ordered In0.6Al0.4P0.4Sb0.6 (R3m), +3% [1-100] uniaxial strain, lateral dimensions fixed by hybrid DFT (HSE06) -> energy relative to the unstrained structure 7.238 meV per atom, σ_uniaxial (tensile > 0) 2.627 GPa
InZn5Rh4La2 (Cmmm) by SG4 -> DOS within ~0.4 eV of EF 0.585 states/eV per atom